Cl/Ni(100) (single adatom) | RPBE | distance to the nearest Ni atom (at the easiest hop's saddle) 2.25 Å | height above the clean surface's outermost atom (at the easiest hop's saddle) 1.94 Å | Bader charge (at the easiest hop's saddle) -0.51 e | magnitude of its Hirshfeld spin moment (at the easiest hop's saddle) 0.06 μB